{"compound": "gas-phase protolysis NiCp2 + N2H4 → Ni(NH2NH)Cp + CpH", "method": "PBE0-D3(BJ)//ωB97X-D3(BJ)", "remark": "the same calculation in ωB97M-V missed its lab check on activation energies", "ΔH‡(298 K) relative to separated reactants on the singlet surface [kJ mol⁻¹]": 112.6}
{"compound": "the gas-phase oxidative addition Ru(C2H5)Cp(CO) + CH3OH → RuH(C2H5)(CH3O)Cp(CO)", "method": "r2SCAN-D4//ωB97X-D3(BJ)", "remark": "the same calculation in ωB97M-V missed its lab check on activation energies", "ΔH‡(298 K) relative to separated reactants on the singlet surface [kJ mol⁻¹]": 59.3}
{"compound": "exchange reaction AlH(CH3)2(g) + SiH2Cl2(g) → Al(CH3)2Cl(g) + SiH3Cl(g)", "method": "PBE0-D3(BJ)//ωB97X-D3(BJ)", "remark": "not checked against measurements", "ΔH‡(298 K) relative to separated reactants on the singlet surface [kJ mol⁻¹]": -19.7}
{"compound": "gas-phase reaction InH2(NHMe) → InH + MeNH2", "method": "CCSD(T)//PBE0-D3(BJ)", "remark": "not checked against measurements", "one-step enthalpy of the transition state relative to the reactants at 298 K [kJ mol⁻¹]": 192.7}
{"compound": "gas-phase reaction ZnI2 + H2S → ZnI(SH) + HI", "method": "ωB97M-V//PBE0-D3(BJ)", "remark": "not checked against measurements; the barrier from the reactants' complex may be much higher", "single-step enthalpy barrier at 298 K from separated reactants [kJ mol⁻¹]": 57.9, "one-step Gibbs activation energy at 298 K and 1 bar with respect to the free reactants [kJ mol⁻¹]": 94, "one-step Gibbs activation energy at 500 K and 1 bar with respect to the free reactants [kJ mol⁻¹]": 119, "one-step Gibbs activation energy at 700 K and 1 bar with respect to the free reactants [kJ mol⁻¹]": 143}
{"compound": "the gas-phase reaction Rh(OAc)3 + H2 → RhH(OAc)2 + AcOH", "method": "CCSD(T)//PBE0-D3(BJ)", "remark": "not checked against measurements; oxidative addition wasn't searched", "single-step enthalpy barrier at 298 K from separated reactants [kJ mol⁻¹]": 75.9}
{"compound": "gas-phase reaction Al(N(CH3)2)(C2H5)2 → AlH(C2H5)2 + CH3NCH2", "method": "r2SCAN+rVV10//PBE0-D3(BJ)", "remark": "the same calculation in ωB97M-V missed its lab check on main-group barriers; the saddle lies below the separated products", "Eyring activation enthalpy at 298 K (single step) [kJ mol⁻¹]": 140.8}
{"compound": "the gas-phase protolysis Rh(acac)3 + HCl → Rh(acac)2Cl + Hacac", "system": "Hacac: acetylacetone (enol), acac: acetylacetonate", "method": "PW6B95-D3(BJ)//ωB97X-D3(BJ)", "remark": "the same calculation in ωB97M-V missed its lab check on activation energies", "ΔH‡(298 K) relative to separated reactants on the singlet surface [kJ mol⁻¹]": 91.1}
{"compound": "the gas-phase reaction W(NEt2)6 + NH3 → W(NH2)(NEt2)5 + HNEt2", "method": "ωB97M(2)//PBE0-D3(BJ)", "remark": "not checked against measurements; the barrier from the reactants' complex may be much higher", "single-step enthalpy barrier at 298 K from separated reactants [kJ mol⁻¹]": 283.2}
{"compound": "the gas-phase ligand exchange GeCl4 + SiH3N(CH3)2 → GeCl3N(CH3)2 + SiH3Cl", "method": "PBE0-D3(BJ)//ωB97X-D3(BJ)", "remark": "not checked against measurements; part of the path wasn't followed, so the barrier may be higher", "ΔH‡(298 K) relative to separated reactants on the singlet surface [kJ mol⁻¹]": 48.8}
{"compound": "gas-phase formation of Y(SiH3)Cl2 and SiH3Cl from YCl3 and Si2H6 by silylation", "method": "ωB97M-V//ωB97X-D3(BJ)", "remark": "not checked against measurements; the saddle lies below the separated products", "ΔH‡(298 K) relative to separated reactants on the singlet surface [kJ mol⁻¹]": 98.4}
{"compound": "gas-phase reaction SiH3(NSi2H6) + NH3 → SiH3(NH2) + disilazane", "system": "NSi2H6: disilylamido", "method": "ωB97M-V//PBE0-D3(BJ)", "remark": "not checked against measurements; the barrier from the reactants' complex may be much higher", "single-step enthalpy barrier at 298 K from separated reactants [kJ mol⁻¹]": 119.2, "one-step Gibbs activation energy at 298 K and 1 bar with respect to the free reactants [kJ mol⁻¹]": 165, "one-step Gibbs activation energy at 500 K and 1 bar with respect to the free reactants [kJ mol⁻¹]": 196, "one-step Gibbs activation energy at 700 K and 1 bar with respect to the free reactants [kJ mol⁻¹]": 227}
{"compound": "gas-phase reaction Rh(hfac)(C2H4)2 + H2 → RhH(C2H4)2 + Hhfac", "system": "hfac: hexafluoroacetylacetonato", "method": "ωB97M(2)//PBE0-D3(BJ)", "remark": "not checked against measurements; the saddle lies below the separated products; oxidative addition wasn't searched", "single-step enthalpy barrier at 298 K from separated reactants [kJ mol⁻¹]": 120.2}
{"compound": "gas-phase reaction CrCp2 + NH3 → CrCp(NH2) + CpH", "method": "r2SCAN-D4//PBE0-D3(BJ)", "remark": "not checked against measurements; a ground state's spin is unsure; the products need a change of spin; the barrier from the reactants' complex may be much higher", "single-step enthalpy barrier at 298 K from separated reactants [kJ mol⁻¹]": 137.3}
{"compound": "the gas-phase reaction Sn(NMe2)4 + H2S → Sn(NMe2)3(SH) + HNMe2", "method": "ωB97M(2)//PBE0-D3(BJ)", "remark": "not checked against measurements; the reactants first form a complex; the barrier from the reactants' complex may be much higher", "single-step enthalpy barrier at 298 K from separated reactants [kJ mol⁻¹]": -2.4}
{"compound": "gas-phase reaction Al(CH3)F2 → AlF + CH3F", "method": "PBE0-D3(BJ)", "remark": "the same calculation in ωB97M-V missed its lab check on main-group barriers", "Eyring activation enthalpy at 298 K (single step) [kJ mol⁻¹]": 424.0, "activation entropy of an individual reaction step at 298 K and 1 bar [J/(mol K)]": 6}